Computed values

With transition-state theory on optB88-vdW//r2SCAN+rVV10, we obtain for the reaction Mo(NtBu)2(NMe2)2 → C12H29MoN4* + H* (by C-H scission, with the H going to the surface's N; Mo(NtBu)2(NMe2)2 = bis(tert-butylimido)bis(dimethylamido)molybdenum) on clean TiN(100) surface (1.78 nm² cell, gas at 10 Pa) (remark: r2SCAN+rVV10 missed its lab check on sticking probabilities; other bonds change too; the product can fall back, so it assumes a further step that takes 1 s; the product is barely a minimum; with estimated vibrations) a log10(r_net / s⁻¹) per site at 150 °C, competing reactions neglected of -20.2, a log10(r_net / s⁻¹) per site at 250 °C, competing reactions neglected of -16.0, a log10(r_net / s⁻¹) per site at 350 °C, competing reactions neglected of -13.1 and a log10(r_net / s⁻¹) per site at 450 °C, competing reactions neglected of -11.1. Calculations on the reaction Ni* + F* + Hhfac(g) → Ni(hfac)* + HF(g) at a top Ni atom (originally bonded to 5 F) on (110) NiF2 (1.20 nm² cell) with HSE06-D3(BJ)//r2SCAN+rVV10 (remark: not checked against measurements) yield an energy of reaction for ligand uptake of -0.59 eV. Calculations on a foreign Ni atom on the (111) crystal face of Rh in Fm-3m (unreconstructed, with the B step (close-packed, with a triangular microfacet), on the vicinal (332) surface with terraces 12.3 Å wide, one Ni per 8.0 Å of step, with Ni in place of a top-layer Rh atom at the step's foot) with LDA on rescaled PBEsol geometries yield a Ni site moment, m(Ni) of 0.0 Bohr magnetons. Calculations on the Ge-O pair (Ge(Si)–O(i)) in α-quartz SiO2 in P3221 (charge +2, spin 1, about C1 symmetry, nucleus: Si with 4 O at 1.55 to 1.93 Å, 2.77 Å from the atom with the most spin) with PBEsol on HSE06 geometries yield a Voronoi spin population of the atom of 0.023 electrons. With hybrid DFT (HSE06), we obtain for a Si dangling bond (backed by two O and one Ge) near the interface of SiO2 on Ge(001) (1.1 Å into the amorphous SiO2 from interface 2, total charge +1, reaction: Si-H + H on an anion → bare Si + H2) (remark: one path at one site in one model; the bonds that change differ from those named; the reactants have a lower arrangement; this method missed its lab check) an energy barrier from the initial state to the transition state of 0.65 eV and a ΔE = E_final − E_initial of -0.59 eV. Calculations on a random distribution of Al on the Ru sublattice of Al3 Ru2 in I4/mmm (3.0 per 100 lattice sites, or 8% of the Ru sites) with DFT (PBEsol) yield a minimum interatomic distance r_min for Ru-Ru pairs of 2.98 Å, a d_min(Ru–Al) of 2.46 Å and a minimum interatomic distance r_min for Al-Al pairs of 2.59 Å. Calculations on the surface reaction CH3CN_ads → CH2CN_ads + H_ads on CoSi(100), Co/Si termination with RPBE//rev-vdW-DF2 (remark: not checked against measurements) yield a reaction energy at infinite separation of the adsorbed species of 0.63 eV. Calculations on the reaction O-[C3H9Si]* + Ru(EtCp)2 → O-Ru(EtCp)* + [C3H9Si]EtCp (Ru(EtCp)2 = bis(ethylcyclopentadienyl)ruthenium) at a full inhibitor layer of (dimethylamino)trimethylsilane (bound by SiMe3(NMe2) + H* → SiC3H9* + C2H7N; 2.0 per nm²), less one molecule per cell, on beta-Si3N4 (0001) with 6.0 OH and 6.0 NH groups per nm² (1.50 nm² cell, gas at 10 Pa) with transition-state theory on HSE06-D3(BJ)//r2SCAN+rVV10 (remark: not checked against measurements; from a constrained structure, not a true saddle; the final products' energy is unknown; the slab has a lower form; with estimated vibrations) yield a log10(r_net / s⁻¹) per site at 150 °C, competing reactions neglected of -59.4, a log10(r_net / s⁻¹) per site at 250 °C, competing reactions neglected of -48.2 and a log10(r_net / s⁻¹) per site at 350 °C, competing reactions neglected of -40.7.